DFT results

Formula & System & Theory & Remark & Result \\
\hline
bare Ru(0001) & F atom (in F3S; bonded to S; F-S 1.63 Å; one of 2 alike) of reacted SF4 (split into F3S (on Ru) and F (on Ru)), coverage 0.99 per nm² & RPBE ΔSCF on r²SCAN+rVV10 geometries & not checked against measurements; other products may be lower & ΔEB(F 1s) + Φ(adsorbate-free surface), relative to the average over 4 F bonded to S in gaseous SF4 -4.16 eV \\
amorphous Ga-Zn-O with Ga:Zn = 5:1 & O atom (neighbours Ga at 1.80 Å (which has 4 O), Ga at 1.82 Å (4 O), Zn at 1.97 Å (5 O)), defect-free, quenched sample 7, 1 eV broadening, energy scale calibrated to ZnO's measured peak & r²SCAN with a full core hole & not checked against measurements; a learned potential made the glass & O K-edge absorption intensity at the top of peak 1 of 3 (as a cross section) 0.92 Mb; absolute height of the 2nd of 3 peaks in the oxygen K-edge absorption spectrum 0.95 Mb; absolute height of the 3rd of 3 oxygen K-edge absorption peaks 0.51 Mb \\
anatase TiO2 supercell of 8 formula units with 2 Ti replaced by Sc and 1 O vacancy & lowest arrangement found, stress-free, space group P1, the ideal anatase cell's axes a ≤ b & r²SCAN+rVV10 & this method missed its lab check; the anatase cell is probably only metastable; the anatase cell may be better seen as another phase, as it has trigonal-prismatic sites; the anatase cell is partly reconstructed & frequency of the b-polarised soft phonon 154 1/cm; soft-mode wavenumber along c 428 1/cm; ratio of the soft-mode dielectric strength to the ionic permittivity along a 0.21; soft-mode share of the c-axis lattice permittivity 0.15 \\
(-111)-oriented monoclinic HfO2 after surface hydroxylation (2.3 × 10¹⁴ terminal and 2.3 × 10¹⁴ bridging OH groups/cm²) & surface O atom (bonded to 2 Hf, and to Zr of the adsorbate; 0.7 Å below the adsorbate-free surface's top heavy atom) beside the adsorbed product of the step O-H* + O-Zr(C5H5)(NMe2)2* → (O)2Zr(C5H5)(NMe2)* + HNMe2 (earlier: ZrCp(NMe2)3 binds at O-H and loses NMe2 as HNMe2), coverage 0.76 per nm² & PBEsol ΔSCF on r²SCAN+rVV10 geometries & its lab check passed, but had no case like this; the product may have lower forms & O 1s binding energy (referenced to the vacuum level of the adsorbate-free surface, calibrated to one measured line) 534.88 eV; binding energy offset of the oxygen 1s photoemission peak from the substrate's own peak -0.47 eV \\